Simulation summary

When monoclinic NaScAs2O7 [C2] (+1% biaxial strain in the (001) plane) is calculated with DFT-HSE06, the maximum first-shell As–neighbour separation r_max is 1.760 Å and the strain component in the direction normal to (001) is -0.964 %.
We ran DFT-HSE06 on monoclinic Rb2SrCaAsP [Pm] (+3% uniaxial strain along [100]) and found that its maximum first-shell As–neighbour separation r_max is 3.516 Å and its average transverse strain is -0.873 %.
We ran DFT-r2SCAN on monoclinic Ga7P2As3Sb2 [Cm] (at 1 GPa) and found that its maximum first-shell As–neighbour separation r_max is 2.474 Å and its relative change in volume ΔV/V0 is -1.423 %.
We ran DFT-HSE06 on monoclinic Ga6PAs5 [C2] (+3% uniaxial strain along [100]) and found that its maximum first-shell As–neighbour separation r_max is 2.484 Å and its average transverse strain is -0.732 %.
We ran DFT-r2SCAN on monoclinic La4As2SbBi [P2/m] (+2.4% uniaxial strain along [100]) and found that its maximum first-shell As–neighbour separation r_max is 3.180 Å and its average transverse strain is -0.658 %.
We ran DFT-HSE06 on triclinic In5AlAs2P4 [P1] (+1% biaxial strain in the (010) plane) and found that its maximum first-shell As–neighbour separation r_max is 2.661 Å and its strain component in the direction normal to (010) is -0.829 %.
We ran DFT-r2SCAN on monoclinic ordered Ga0.625Al0.375As [Cm] (at 4 GPa) and found that its maximum first-shell As–neighbour separation r_max is 2.427 Å and its relative change in volume ΔV/V0 is -4.735 %.
When orthorhombic WAs [Cmcm] (-1.5% biaxial strain in the (001) plane) is calculated with DFT-r2SCAN, the maximum first-shell As–neighbour separation r_max is 2.890 Å and the strain component in the direction normal to (001) is 1.631 %.